amorphous InGaZnO4 (cooled at 3 K/ps), In atom (bonded to 7 O; to 6 O without the defect; 3.64 Å from the defect) at an O vacancy holding one H (charge +1; as H on metal; the missing O was bonded to 2 Ga and 1 Zn; nearest metals Ga at 1.7 Å, Zn at 1.8 Å, Ga at 2.1 Å, Zn at 3.6 Å and In at 3.6 Å)
functional: r²SCAN
remark: such values missed their lab check, which had only other elements; a learned potential made the glass; includes a lasting rearrangement of the glass
¹¹⁵In quadrupolar coupling constant C_Q: -79 MHz
asymmetry parameter of the nuclear quadrupole interaction: 0.79

the reactant complex of the gas-phase ligand exchange TaF5 + SiH2I2 → TaF4I + SiH2FI, singlet
functional: PW6B95-D3(BJ)//ωB97X-D3(BJ)
remark: not checked against measurements
enthalpy relative to the separated reactants at 298 K: -30.4 kJ/mol

pair of neutral N and Ca atoms in vacuum, lowest-energy state found, with respect to the isolated atoms
functional: scalar-relativistic MP2
remark: not checked against measurements
E$_{int}$ at R = 0.1 Å: 10341.8 eV
E$_{int}$ at R = 0.125 Å: 7266.1 eV
E$_{int}$ at R = 0.15 Å: 5366.1 eV
E$_{int}$ at R = 0.2 Å: 3177.4 eV
E$_{int}$ at R = 0.25 Å: 2002.5 eV
E$_{int}$ at R = 0.3 Å: 1327.2 eV

polar orthorhombic (Pca21) Hf0.5Zr0.5O2 with Al on 6.25% of the cation sites, Y on 6.25% of the cation sites and compensating vacancies on 3.12% of the O sites, stress-free, one quasi-random Hf14Zr14Al2Y2O62 cell
functional: HSE
remark: not checked against measurements; uncertain, as one strain is very soft
K$_{VRH}$: 197 GPa
shear modulus G (VRH): 76 GPa

an isolated pair of neutral N and Zr atoms, lowest electronic state found, classical scattering by the repulsive part of the potential, by centre-of-mass energy
functional: scalar-relativistic r2SCAN
remark: not checked against measurements
diffusion cross-section Q⁽¹⁾ at E = 100 eV: 2.50 Å²
diffusion cross-section Q⁽¹⁾ at E = 300 eV: 1.53 Å²
diffusion cross-section Q⁽¹⁾ at E = 1000 eV: 0.729 Å²
diffusion cross-section Q⁽¹⁾ at E = 3000 eV: 0.322 Å²

α-cristobalite SiO$_2$(101) with 4.9 F atoms per nm², ligand transfer F* + Si(CH3)4 → CH3* + SiF(CH3)3, which hands CH3 to a top Si atom (originally bonded to 3 O and 1 F), 1.63 nm^2 surface supercell
functional: transition-state theory on ωB97M-V//r2SCAN+rVV10
remark: r2SCAN+rVV10 missed its lab check on barriers
log10 of the surface reaction rate constant in s⁻¹ at 150 °C, from the adsorbed state: -17.7
log10 of the surface reaction rate constant in s⁻¹ at 250 °C, from the adsorbed state: -12.1
log10 of the surface reaction rate constant in s⁻¹ at 350 °C, from the adsorbed state: -8.2

amorphous In-Ga-Zn oxide (In:Ga:Zn = 4:2:3), In atom (bonded to 6 O; 3.14 Å from the defect) at an O vacancy (charge 0; the missing O was bonded to 4 In; nearest metals In at 2.2 Å, In at 2.2 Å, In at 2.4 Å, In at 2.4 Å and In at 3.1 Å)
functional: LAK on r2SCAN geometries
remark: such values missed their lab check, which had only other elements; a learned potential made the glass
¹¹⁵In quadrupolar coupling constant C_Q: 169 MHz

BN [F-43m], interstitial B, charge 0, spin 1/2, about C2v symmetry, nucleus: B with 1 N at 1.28 Å and 2 B at 1.55 Å, part of the defect, 1.28 Å from the atom with the most spin
functional: HSE
e²qQ/h for ¹¹B: 6.56 MHz
nuclear quadrupole coupling asymmetry η: 0.04
spin density integrated over the atom's Voronoi cell: 0.100 electrons
atomic s spin population ρ$_s$ (PAW sphere): -0.004 electrons
atomic p spin population ρ$_p$ (PAW sphere): 0.096 electrons